DFT results

Experimentally, Si (Fd-3m) has a defect level below the conduction band of 0.62 eV (for Ir, donor, substitutional, DLTS). Within DD-r2SCAN, substitutional Ir (IrSi) in c-Si (in its lowest form at each charge) is found to have a (+/0) defect level above the top of the valence band of 0.59 eV, a rate of change with pressure of E_T − E_V for the (+1/0) level of -2 meV/GPa and a shift per unit pressure of the (+1/0) trap depth measured from the conduction band edge, E_C − E_T of -15 meV/GPa.
Within DFT-r2SCAN, a pair made of H in an interstitial position and substitutional B (H_i–B_C) in cubic diamond (C) (in its lowest form at each charge) (remark: the pair may not be bound) is found to have a (0/-) defect level above the top of the valence band of 3.54 eV, a rate of change with pressure of E_T − E_V for the (0/-1) level of 14 meV/GPa and a shift per unit pressure of the (0/-1) trap depth measured from the conduction band edge, E_C − E_T of -9 meV/GPa.
Within PBEsol on r2SCAN geometries, an extra Cu atom in fluorosilicate glass (SiOF) with 7% F (mean over cells' lowest sites) (remark: not checked against measurements; the glass is a bond-switching model) is found to have a (+/-) defect level above the top of the valence band of 4.10 eV.
Within dielectric-dependent range-separated hybrid r2SCAN, an adatom of Se on the S face of free-standing Janus 2H-WSSe monolayer (remark: a charge is only barely stable; such values missed their lab check) is found to have a (+/0) defect level above the top of the valence band of 0.07 eV, a (+/0) defect level below the bottom of the conduction band of 2.69 eV, a (+1/0) charge transition level relative to the vacuum level of -6.04 eV, a (0/-) defect level above the top of the valence band of 2.75 eV, a (0/-) defect level below the bottom of the conduction band of 0.02 eV and a (0/-1) charge transition level relative to the vacuum level of -3.37 eV.
Interstitial H next to interstitial H in HfO2 (Pca21) (in its lowest form at each charge) was studied in DFT-r2SCAN (remark: not checked against measurements), where its (0/2-) defect level above the top of the valence band equals 3.28 eV, its rate of change with pressure of E_T − E_V for the (0/-2) level equals 4 meV/GPa and its shift per unit pressure of the (0/-2) trap depth measured from the conduction band edge, E_C − E_T equals 7 meV/GPa.
Cu in an interstitial position (Cu_i) in ferroelectric LiNbO3 (No. 161) was studied in G0W0@r2SCAN + r2SCAN relaxation energies (remark: a lower state may be missing; less sure for a partly filled d or f shell; an unsure finite-size correction; the carriers may be the host's own; a charge may not be stable; the host's gap is unsure; the guest may have taken a host atom's site; not converged with the cell's size; not checked against measurements), where its (5+/4+) defect level above the top of the valence band equals 0.45 eV.
Ru on the In site (RuIn) in wurtzite InN was studied in DD-RSH-CAM (remark: an unsure finite-size correction; less sure for a partly filled d or f shell; this method missed its lab check), where its (3+/2+) defect level above the top of the valence band equals 0.45 eV and its (3+/2+) defect level below the bottom of the conduction band equals 0.23 eV.
Interstitial Au in β-Si3N4 (P63/m) (net spin 1 μB at charge 0 and 0 μB at charge -1) was studied in DFT-HSE06, where its (0/-) defect level above the top of the valence band equals 3.46 eV and its (0/-) defect level below the bottom of the conduction band equals 2.30 eV.
Pt on Ga's site in alpha-Ga2O3 (R-3c) was studied in DFT-HSE06 (remark: spin-orbit coupling matters here, and is left out; less sure for a partly filled d or f shell; a lower state may be missing; the host's gap may be too narrow), where its (2+/+) defect level above the top of the valence band equals 0.44 eV, its (2+/+) defect level below the bottom of the conduction band equals 4.19 eV, its (+/0) defect level above the top of the valence band equals 3.85 eV, its (+/0) defect level below the bottom of the conduction band equals 0.79 eV, its (0/-) defect level above the top of the valence band equals 4.52 eV and its (0/-) defect level below the bottom of the conduction band equals 0.12 eV.
antimony atom replacing selenium in a free-standing 2H-MoSe2 monolayer was studied in DFT-HSE06 (remark: such values missed their lab check), where its (+/0) defect level above the top of the valence band equals -0.07 eV, its (+/0) defect level below the bottom of the conduction band equals 2.05 eV, its (+1/0) charge transition level relative to the vacuum level equals -5.79 eV, its (0/-) defect level above the top of the valence band equals 0.72 eV, its (0/-) defect level below the bottom of the conduction band equals 1.26 eV and its (0/-1) charge transition level relative to the vacuum level equals -5.01 eV.
Within G0W0@r2SCAN + r2SCAN relaxation energies, Cd on the C site (CdC) in 4H-SiC (on the 2b site with 4 Si neighbours at a mean 1.88 Å) (remark: an unsure finite-size correction; the host's gap may be too narrow; not converged with the cell's size; not checked against measurements) is found to have a (4+/3+) defect level above the top of the valence band of 0.50 eV.
Within r2SCAN+rVV10+SOC, sodium adatom on a free-standing trigonal-prismatic (2H) MoTe2 monolayer (remark: a carrier spreads over the cell; such values missed their lab check) is found to have a (+/0) defect level above the top of the valence band of 0.74 eV, a (+/0) defect level below the bottom of the conduction band of 0.29 eV, a (+1/0) charge transition level relative to the vacuum level of -4.20 eV, a (0/-) defect level above the top of the valence band of 1.29 eV, a (0/-) defect level below the bottom of the conduction band of -0.25 eV and a (0/-1) charge transition level relative to the vacuum level of -3.66 eV.